Calculated properties

The etch step (*O)2Si(OH)2 + HF(g) + NH3(g) → (*O)SiF(OH)2 + *OH + NH3(g) (HF breaking the Si-O back bond, with NH3 as the proton's relay) on amorphous SiO2 with 4.1 OH per nm² (at a site where one Si atom starts bonded to O at 1.60, O at 1.63, O at 1.64, O at 1.64 Å, 1.45 nm² cell) was studied in ωB97M-V//r2SCAN+rVV10 with a CCSD(T) cluster correction (remark: r2SCAN+rVV10 missed its lab check on barriers; a higher saddle may lie on the way; one patch of a glass that a learned potential made; one site of one small amorphous model; the saddle covers only a later part of the step; the surface is metastable, as it has a lower form), where its intrinsic activation energy (relative to the adsorbed reactant) equals 0.58 eV and its ΔE$_{TS}$ (relative to the separated reactants) equals -0.96 eV.